Calculated properties

Bi3SbS4F4 (Pm) was studied in DFT (LDA) (remark: doubtful), where its hole mass (harmonic mean over directions) equals 1.089 m_e.
Rb2Ca2SbBi (P4mm) was studied in AK13 (remark: doubtful), where its hole mass (harmonic mean over directions) equals 5.261 m_e.